According to HSE06 on r2SCAN geometries, a Ga atom (neighbours O at 1.87, 1.88, 1.91, 1.91 and 2.09 Å; nearest metal Ga at 2.86 Å; 4.74 Å from the defect) at an O vacancy holding one H (charge 0; as H on metal; the missing O was bonded to 3 Ga; nearest metals Ga at 1.9 Å, Ga at 1.9 Å, Ga at 2.0 Å, Ga at 3.1 Å and Ga at 3.6 Å) in indium gallium oxide (amorphous, 1 In per 5 Ga) (remark: a learned potential made the glass; this form is never the stable one in HSE06) has a local s spin magnetization inside the PAW sphere of 0.004 electrons, a p contribution to the atom's net spin in its projector augmented-wave (PAW) sphere of 0.001 electrons and a d contribution to the atomic spin moment inside the PAW sphere of 0.001 electrons.

At the HSE06 on r2SCAN geometries level, an O atom (neighbours Ga at 1.83 Å (which has 4 O), Ga at 1.92 Å (3 O), In at 2.14 Å (4 O); 2.86 Å from the defect) at an O vacancy (charge +1; the missing O was bonded to 3 Ga; nearest metals Ga at 1.9 Å, Ga at 2.2 Å, Ga at 2.2 Å, Ga at 3.3 Å and In at 3.3 Å) in indium gallium oxide (amorphous, 1 In per 1 Ga) (remark: a learned potential made the glass; it may ionize in a larger cell; this form is never the stable one in HSE06) shows a local s spin magnetization inside the PAW sphere of 0.010 electrons and a p contribution to the atom's net spin in its projector augmented-wave (PAW) sphere of 0.032 electrons.

At the HSE06 on r2SCAN geometries level, a Ga atom (neighbours O at 1.84, 1.90 and 1.91 Å; nearest metal Zn at 2.74 Å; 1.82 Å from the defect) with the most spin in its sphere at an O vacancy (charge +1; the missing O was bonded to 2 Ga and 1 Zn; nearest metals Zn at 1.5 Å, Ga at 1.8 Å, Ga at 3.0 Å, Ga at 3.1 Å and Ga at 3.3 Å) in amorphous Ga-Zn oxide (Ga:Zn = 1:1) (remark: a learned potential made the glass; this form is never the stable one in HSE06) shows a local s spin magnetization inside the PAW sphere of 0.122 electrons, a p contribution to the atom's net spin in its projector augmented-wave (PAW) sphere of 0.105 electrons and a d contribution to the atomic spin moment inside the PAW sphere of 0.006 electrons.

At the HSE06 on r2SCAN geometries level, an O atom (neighbours Ga at 1.86 Å (which has 4 O), Ga at 2.14 Å (5 O), In at 2.25 Å (4 O), In at 2.52 Å (4 O); 2.91 Å from the defect) at an O vacancy (charge +1; the missing O was bonded to 2 In, 1 Ga and 1 Zn; nearest metals In at 2.0 Å, In at 2.0 Å, Ga at 2.2 Å, Zn at 2.5 Å and Zn at 3.6 Å) in amorphous In-Ga-Zn oxide (In:Ga:Zn = 1:3:2) (remark: a learned potential made the glass; this form is never the stable one in HSE06) shows a local s spin magnetization inside the PAW sphere of 0.018 electrons and a p contribution to the atom's net spin in its projector augmented-wave (PAW) sphere of 0.062 electrons.

According to r2SCAN, an H atom (neighbours Zn at 1.75 Å (which has 4 O), Zn at 1.90 Å (4 O); nearest O at 2.20 and 2.38 Å) with the most spin in its sphere at interstitial H (charge 0; as H on metal; nearest metals Zn at 1.7 Å, Zn at 1.9 Å, In at 2.7 Å, Ga at 3.1 Å and In at 3.3 Å) in amorphous indium gallium zinc oxide with an atomic ratio of In:Ga:Zn = 3:1:2 (remark: a learned potential made the glass; the structure isn't a minimum in HSE06; this form is never the stable one in HSE06) has a local s spin magnetization inside the PAW sphere of 0.212 electrons.

According to HSE06 on r2SCAN geometries, an O atom (neighbours Ga at 1.85 Å (which has 4 O), Zn at 2.07 Å (4 O), In at 2.12 Å (4 O), Zn at 2.38 Å (5 O); 2.14 Å from the defect) at an O vacancy (charge +1; the missing O was bonded to 2 In, 1 Ga and 1 Zn; nearest metals In at 2.1 Å, In at 2.2 Å, Ga at 2.4 Å, Zn at 2.5 Å and In at 3.2 Å) in InGaZnO$_{4}$ in the amorphous phase (remark: a learned potential made the glass; this form is never the stable one in HSE06) has a local s spin magnetization inside the PAW sphere of 0.008 electrons and a p contribution to the atom's net spin in its projector augmented-wave (PAW) sphere of 0.063 electrons.

At the r2SCAN level, a Zn atom (neighbours O at 1.91, 1.94, 1.96 and 2.00 Å; H at 1.98 Å; nearest metal Zn at 2.91 Å; 1.98 Å from the defect) at interstitial H (charge 0; as H on metal; nearest metals Zn at 1.8 Å, Zn at 1.8 Å, Zn at 2.0 Å, Zn at 2.6 Å and Ga at 2.8 Å) in gallium zinc oxide (amorphous, 1 Ga per 2 Zn) (remark: a learned potential made the glass; the structure isn't a minimum in HSE06; this form is never the stable one in HSE06) shows a local s spin magnetization inside the PAW sphere of -0.007 electrons, a p contribution to the atom's net spin in its projector augmented-wave (PAW) sphere of -0.006 electrons and a d contribution to the atomic spin moment inside the PAW sphere of 0.054 electrons.

At the r2SCAN level, an In atom (neighbours O at 2.07, 2.15, 2.19, 2.20, 2.32 and 2.45 Å; nearest metal Ga at 3.00 Å; 4.17 Å from the defect) at an O vacancy (charge +1; the missing O was bonded to 1 In and 3 Ga; nearest metals Ga at 2.1 Å, In at 2.1 Å, Ga at 2.2 Å, Ga at 2.4 Å and Ga at 3.2 Å) in indium gallium oxide (amorphous, 1 In per 2 Ga) (remark: a learned potential made the glass; it may ionize in a larger cell; this form is never the stable one in HSE06) shows a local s spin magnetization inside the PAW sphere of 0.003 electrons, a p contribution to the atom's net spin in its projector augmented-wave (PAW) sphere of 0.001 electrons and a d contribution to the atomic spin moment inside the PAW sphere of 0.000 electrons.

According to LAK on r2SCAN geometries, an In atom (neighbours O at 2.09, 2.14, 2.18, 2.26 and 2.31 Å; nearest metal Ga at 3.18 Å; 2.24 Å from the defect) at an O vacancy (charge +1; the missing O was bonded to 2 In and 1 Ga; nearest metals Ga at 1.8 Å, In at 2.2 Å, In at 2.6 Å, In at 3.2 Å and In at 3.4 Å) in amorphous In-Ga oxide (In:Ga = 2:1) (remark: a learned potential made the glass; it may ionize in a larger cell; this form is never the stable one in HSE06) has a local s spin magnetization inside the PAW sphere of 0.025 electrons, a p contribution to the atom's net spin in its projector augmented-wave (PAW) sphere of 0.020 electrons and a d contribution to the atomic spin moment inside the PAW sphere of 0.009 electrons.

At the LAK on r2SCAN geometries level, an O atom (neighbours Ga at 1.86 Å (which has 3 O), Ga at 1.88 Å (4 O), In at 2.13 Å (5 O), In at 2.49 Å (5 O); 3.24 Å from the defect) at an O vacancy holding one H (charge 0; as H on metal; the missing O was bonded to 1 In and 3 Zn; nearest metals Zn at 1.9 Å, Zn at 2.2 Å, In at 2.2 Å, Zn at 2.4 Å and Zn at 3.2 Å) in amorphous indium gallium zinc oxide with an atomic ratio of In:Ga:Zn = 2:1:3 (remark: a learned potential made the glass; it may ionize in a larger cell; this form is never the stable one in HSE06) shows a local s spin magnetization inside the PAW sphere of 0.008 electrons and a p contribution to the atom's net spin in its projector augmented-wave (PAW) sphere of 0.046 electrons.

According to LAK on r2SCAN geometries, an O atom (neighbours Ga at 1.91 Å (which has 5 O), Ga at 1.93 Å (4 O), Ga at 1.94 Å (3 O); 2.9 Å from the defect) at an O vacancy holding one H (charge 0; as H on metal; the missing O was bonded to 3 Ga; nearest metals Ga at 1.7 Å, Ga at 2.0 Å, Ga at 2.2 Å, Ga at 3.0 Å and Ga at 3.4 Å) in amorphous Ga2O3 (remark: a learned potential made the glass; this form is never the stable one in HSE06) has a local s spin magnetization inside the PAW sphere of 0.011 electrons and a p contribution to the atom's net spin in its projector augmented-wave (PAW) sphere of 0.046 electrons.

At the HSE06 on r2SCAN geometries level, a Ga atom (neighbours O at 1.82, 1.83, 1.86 and 1.93 Å; nearest metal Ga at 3.03 Å; 4.93 Å from the defect) at an O vacancy (charge +1; the missing O was bonded to 2 Ga and 1 Zn; nearest metals Ga at 1.9 Å, Zn at 2.0 Å, Ga at 2.2 Å, Ga at 3.2 Å and Ga at 3.5 Å) in gallium zinc oxide (amorphous, 2 Ga per 1 Zn) (remark: a learned potential made the glass; this form is never the stable one in HSE06) shows a local s spin magnetization inside the PAW sphere of 0.002 electrons, a p contribution to the atom's net spin in its projector augmented-wave (PAW) sphere of 0.002 electrons and a d contribution to the atomic spin moment inside the PAW sphere of 0.001 electrons.

According to r2SCAN, an In atom (neighbours O at 2.09, 2.16, 2.16, 2.31 and 2.57 Å; nearest metal Ga at 3.18 Å; 2.05 Å from the defect) with the most spin in its sphere at an O vacancy holding one H (charge 0; as H on metal; the missing O was bonded to 1 In, 1 Ga and 2 Zn; nearest metals In at 2.0 Å, In at 2.0 Å, Zn at 2.1 Å, Ga at 2.6 Å and Zn at 3.3 Å) in amorphous In-Ga-Zn oxide (In:Ga:Zn = 1:1:2) (remark: a learned potential made the glass; it may ionize in a larger cell; this form is never the stable one in HSE06) has a local s spin magnetization inside the PAW sphere of 0.064 electrons, a p contribution to the atom's net spin in its projector augmented-wave (PAW) sphere of 0.038 electrons and a d contribution to the atomic spin moment inside the PAW sphere of 0.009 electrons.

According to HSE06 on r2SCAN geometries, an In atom (neighbours O at 2.01, 2.06, 2.20, 2.22 and 2.36 Å; nearest metal In at 3.08 Å; 2.27 Å from the defect) at an O vacancy (charge +1; the missing O was bonded to 1 In, 1 Ga and 2 Zn; nearest metals Ga at 1.8 Å, In at 2.3 Å, Zn at 2.3 Å, Zn at 2.5 Å and Zn at 3.4 Å) in amorphous indium gallium zinc oxide with an atomic ratio of In:Ga:Zn = 4:1:1 (remark: a learned potential made the glass; it may ionize in a larger cell; this form is never the stable one in HSE06) has a local s spin magnetization inside the PAW sphere of 0.009 electrons, a p contribution to the atom's net spin in its projector augmented-wave (PAW) sphere of 0.015 electrons and a d contribution to the atomic spin moment inside the PAW sphere of 0.008 electrons.

According to HSE06 on r2SCAN geometries, an H atom (neighbours Zn at 1.76 Å (which has 4 O), Zn at 1.77 Å (5 O); nearest O at 2.29 and 2.39 Å) with the most spin in its sphere at an O vacancy holding two H (charge +1; as two H on metals; the missing O was bonded to 2 In and 2 Zn; nearest metals Zn at 1.9 Å, In at 2.1 Å, In at 2.3 Å, Zn at 3.0 Å and Zn at 3.4 Å) in amorphous In-Zn oxide (In:Zn = 1:2) (remark: a learned potential made the glass; this form is never the stable one in HSE06) has a local s spin magnetization inside the PAW sphere of 0.231 electrons.

According to LAK on r2SCAN geometries, an In atom (neighbours O at 2.05, 2.05, 2.10, 2.17 and 2.35 Å; nearest metal In at 3.29 Å; 4.83 Å from the defect) at an O vacancy (charge +1; the missing O was bonded to 3 In and 1 Ga; nearest metals In at 1.9 Å, Ga at 2.2 Å, In at 2.7 Å, In at 3.4 Å and In at 3.6 Å) in amorphous indium gallium zinc oxide with an atomic ratio of In:Ga:Zn = 2:1:1 (remark: a learned potential made the glass; this form is never the stable one in HSE06) has a local s spin magnetization inside the PAW sphere of 0.005 electrons, a p contribution to the atom's net spin in its projector augmented-wave (PAW) sphere of 0.004 electrons and a d contribution to the atomic spin moment inside the PAW sphere of 0.001 electrons.

According to r2SCAN, a Zn atom (neighbours O at 1.94, 1.96 and 2.05 Å; nearest metal Zn at 2.81 Å; 1.9 Å from the defect) with the most spin in its sphere at an O vacancy holding one H (charge 0; as H on metal; the missing O was bonded to 1 In, 1 Ga and 2 Zn; nearest metals Zn at 1.7 Å, Zn at 1.9 Å, Ga at 2.2 Å, In at 2.3 Å and Zn at 2.8 Å) in amorphous In-Ga-Zn oxide (In:Ga:Zn = 1:3:6) (remark: a learned potential made the glass; it may ionize in a larger cell; this form is never the stable one in HSE06) has a local s spin magnetization inside the PAW sphere of 0.077 electrons, a p contribution to the atom's net spin in its projector augmented-wave (PAW) sphere of 0.052 electrons and a d contribution to the atomic spin moment inside the PAW sphere of -0.003 electrons.

According to r2SCAN, an O atom (neighbours Ga at 1.92 Å (which has 4 O), Zn at 1.98 Å (3 O), In at 2.13 Å (5 O); 2.26 Å from the defect) at an O vacancy holding one H (charge 0; as H on metal; the missing O was bonded to 2 Ga and 2 Zn; nearest metals Zn at 1.4 Å, Ga at 1.9 Å, Ga at 2.3 Å, Zn at 2.6 Å and Zn at 3.0 Å) in amorphous indium gallium zinc oxide with an atomic ratio of In:Ga:Zn = 1:1:4 (remark: a learned potential made the glass; this form is never the stable one in HSE06) has a local s spin magnetization inside the PAW sphere of 0.002 electrons and a p contribution to the atom's net spin in its projector augmented-wave (PAW) sphere of 0.066 electrons.

At the HSE06 on r2SCAN geometries level, a Zn atom (neighbours O at 1.88, 1.90, 2.06 and 2.09 Å; H at 2.04 Å; nearest metal Zn at 2.76 Å; 2.04 Å from the defect) at interstitial H (charge 0; as H on metal; nearest metals Zn at 1.7 Å, Zn at 2.0 Å, In at 2.9 Å, In at 3.0 Å and In at 3.2 Å) in amorphous In-Ga-Zn oxide (In:Ga:Zn = 3:1:1) (remark: a learned potential made the glass; the structure isn't a minimum in HSE06; this form is never the stable one in HSE06) shows a local s spin magnetization inside the PAW sphere of -0.006 electrons, a p contribution to the atom's net spin in its projector augmented-wave (PAW) sphere of -0.003 electrons and a d contribution to the atomic spin moment inside the PAW sphere of 0.016 electrons.

According to HSE06 on r2SCAN geometries, an O atom (neighbours Ga at 1.87 Å (which has 3 O), Ga at 1.89 Å (4 O), Ga at 1.91 Å (4 O); 3.02 Å from the defect) at an O vacancy (charge +1; the missing O was bonded to 1 In and 2 Ga; nearest metals Ga at 1.7 Å, In at 2.1 Å, Ga at 2.6 Å, Ga at 2.6 Å and Ga at 3.4 Å) in amorphous In-Ga-Zn oxide (In:Ga:Zn = 2:3:1) (remark: a learned potential made the glass; this form is never the stable one in HSE06) has a local s spin magnetization inside the PAW sphere of 0.007 electrons and a p contribution to the atom's net spin in its projector augmented-wave (PAW) sphere of 0.030 electrons.

According to LAK on r2SCAN geometries, an O atom (neighbours In at 2.10 Å (which has 5 O), In at 2.25 Å (4 O), In at 2.41 Å (6 O), In at 2.42 Å (6 O); 2.83 Å from the defect) at an O vacancy (charge +1; the missing O was bonded to 3 In; nearest metals In at 2.1 Å, In at 2.5 Å, In at 2.6 Å, In at 3.1 Å and In at 3.3 Å) in indium zinc oxide (amorphous, 5 In per 1 Zn) (remark: a learned potential made the glass; it may ionize in a larger cell; this form is never the stable one in HSE06) has a local s spin magnetization inside the PAW sphere of 0.009 electrons and a p contribution to the atom's net spin in its projector augmented-wave (PAW) sphere of 0.081 electrons.

At the LAK on r2SCAN geometries level, an O atom (neighbours Zn at 1.96 Å (which has 4 O), Zn at 2.04 Å (4 O), Zn at 2.06 Å (4 O), In at 2.11 Å (4 O); 3.11 Å from the defect) at an O vacancy (charge +1; the missing O was bonded to 2 In and 2 Zn; nearest metals Zn at 2.0 Å, In at 2.3 Å, Zn at 2.5 Å, In at 2.9 Å and Zn at 3.3 Å) in indium zinc oxide (amorphous, 1 In per 5 Zn) (remark: a learned potential made the glass; it may ionize in a larger cell; this form is never the stable one in HSE06) shows a local s spin magnetization inside the PAW sphere of 0.007 electrons and a p contribution to the atom's net spin in its projector augmented-wave (PAW) sphere of 0.052 electrons.

According to LAK on r2SCAN geometries, an In atom (neighbours O at 2.01, 2.05, 2.10 and 2.18 Å; nearest metal In at 3.25 Å; 2.27 Å from the defect) at an O vacancy (charge +1; the missing O was bonded to 4 In; nearest metals In at 2.2 Å, In at 2.3 Å, In at 2.3 Å, In at 2.4 Å and In at 3.6 Å) in indium gallium oxide (amorphous, 3 In per 1 Ga) (remark: a learned potential made the glass; it may ionize in a larger cell; this form is never the stable one in HSE06) has a local s spin magnetization inside the PAW sphere of 0.012 electrons, a p contribution to the atom's net spin in its projector augmented-wave (PAW) sphere of 0.011 electrons and a d contribution to the atomic spin moment inside the PAW sphere of 0.007 electrons.

According to LAK on r2SCAN geometries, a Ga atom (neighbours O at 1.79, 1.84 and 1.85 Å; nearest metal Zn at 2.94 Å; 1.78 Å from the defect) with the most spin in its sphere at an O vacancy (charge +1; the missing O was bonded to 1 Ga and 2 Zn; nearest metals Ga at 1.8 Å, Zn at 1.9 Å, Zn at 2.0 Å, Zn at 3.2 Å and Ga at 3.2 Å) in gallium zinc oxide (amorphous, 1 Ga per 5 Zn) (remark: a learned potential made the glass; this form is never the stable one in HSE06) has a local s spin magnetization inside the PAW sphere of 0.027 electrons, a p contribution to the atom's net spin in its projector augmented-wave (PAW) sphere of 0.052 electrons and a d contribution to the atomic spin moment inside the PAW sphere of 0.014 electrons.

At the LAK on r2SCAN geometries level, an In atom (neighbours O at 2.09, 2.11, 2.13, 2.17 and 2.22 Å; nearest metal Ga at 3.08 Å; 2.53 Å from the defect) at an O vacancy (charge +1; the missing O was bonded to 1 In and 3 Ga; nearest metals Ga at 1.8 Å, Ga at 2.1 Å, Ga at 2.5 Å, In at 2.5 Å and Ga at 3.2 Å) in amorphous indium gallium zinc oxide with an atomic ratio of In:Ga:Zn = 1:4:1 (remark: a learned potential made the glass; this form is never the stable one in HSE06) shows a local s spin magnetization inside the PAW sphere of 0.000 electrons, a p contribution to the atom's net spin in its projector augmented-wave (PAW) sphere of -0.001 electrons and a d contribution to the atomic spin moment inside the PAW sphere of 0.000 electrons.

At the HSE06 on r2SCAN geometries level, a Ga atom (neighbours O at 1.91, 1.92, 2.00 and 2.02 Å; nearest metal Ga at 2.87 Å; 1.79 Å from the defect) with the most spin in its sphere at an O vacancy (charge +1; the missing O was bonded to 2 Ga and 1 Zn; nearest metals Ga at 1.8 Å, Ga at 2.1 Å, Zn at 2.4 Å, Ga at 2.8 Å and Ga at 3.2 Å) in amorphous Ga-Zn oxide (Ga:Zn = 5:1) (remark: a learned potential made the glass; this form is never the stable one in HSE06) shows a local s spin magnetization inside the PAW sphere of 0.131 electrons, a p contribution to the atom's net spin in its projector augmented-wave (PAW) sphere of 0.069 electrons and a d contribution to the atomic spin moment inside the PAW sphere of 0.008 electrons.

At the LAK on r2SCAN geometries level, an In atom (neighbours O at 2.00, 2.05, 2.13 and 2.18 Å; nearest metal Zn at 3.15 Å; 2.49 Å from the defect) at an O vacancy (charge +1; the missing O was bonded to 1 In and 3 Zn; nearest metals Zn at 1.5 Å, Zn at 2.1 Å, In at 2.5 Å, Zn at 3.5 Å and Ga at 3.6 Å) in amorphous indium gallium zinc oxide with an atomic ratio of In:Ga:Zn = 2:1:2 (remark: a learned potential made the glass; it may ionize in a larger cell; this form is never the stable one in HSE06) shows a local s spin magnetization inside the PAW sphere of 0.009 electrons, a p contribution to the atom's net spin in its projector augmented-wave (PAW) sphere of 0.011 electrons and a d contribution to the atomic spin moment inside the PAW sphere of 0.007 electrons.